Simulation summary

Q: What does DFT (PBEsol) give for InYTe2 (P4/mmm)?
A: The density of states within about 0.4 eV of the Fermi level is 0.417 states/eV per atom.